HISS run on N substituting for O near the SiO₂/GaN interfaces on both polar faces, 1.3 Å into the amorphous SiO2 from interface 1, the Ga face, (0001), of GaN against SiO2, at a site bonded to 1 Ga + 1 Si (remark: one site in one model; the same calculation in HSE06 missed its lab check) finished: transition level above valence band of GaN (0/-1) = 2.72 eV